DFT results

* Ca2Sc2O5 (P4/mmm, No. 123): HSE06 theoretical smallest direct gap 3.833 eV
* Ag2SiS3 (P21/c, No. 14), +2% (001) biaxial strain: PBEsol theoretical smallest direct gap 1.451 eV
* HgI (I4/mmm): HSE06+D3 theoretical smallest direct gap 2.757 eV
* Zn3Ga2Se6 (R3), -1% biaxial strain in the (10-10) plane: HSE06 theoretical smallest direct gap 2.250 eV
* 6H-SiC (P63mc): r2SCAN0 theoretical smallest direct gap 5.192 eV [observed: SiC (3C, F-43m): smallest direct gap 5.8 eV (X5v-X1c critical point transition, assigned with band calculation, reflectivity)]
* SrLu2HfO6 (R-3, No. 148): r2SCANh theoretical smallest direct gap 5.465 eV
* Pb3ZnS4 (P4/mmm, No. 123): B3PW91 theoretical smallest direct gap 1.256 eV
* Zn2HgSSe2 (Cmc21, No. 36): PBEsol theoretical smallest direct gap 0.617 eV
* SO2Cl2 (Fdd2, No. 43), at a pressure of 1 GPa: r2SCAN+D3(BJ) (remark: doubtful: it relaxed to a cell whose proportions differ from the given one's by over 8%) theoretical smallest direct gap 4.432 eV
* Rb3NaS2 (P-4m2, No. 115): TPSS theoretical smallest direct gap 2.368 eV
* ZnTiO3 (R-3, No. 148): GW (G₀W₀@r2SCAN) theoretical smallest direct gap 4.353 eV [observed: ZnTiO3 (r-ZnTiO3, R-3): optical gap 3.28 eV (assigned to this phase in a multiphase sol-gel powder, DR UV-vis)]
* C4H9PO4S (Pc, No. 7): r2SCAN0 theoretical smallest direct gap 6.421 eV
* GaAlTe2 (P-6m2, No. 187): LDA theoretical smallest direct gap 0.881 eV
* Rb2Pt3S4 (Fmmm, No. 69): GW (G₀W₀@PBE) theoretical smallest direct gap 2.483 eV
* Li2AgF3 (P-3m1, No. 164): r2SCANh theoretical smallest direct gap 3.822 eV, median of the energy distribution of optical transitions 11.91 eV
* AuRhO2 (P63/mmc, No. 194): PBEsol theoretical smallest direct gap 0.851 eV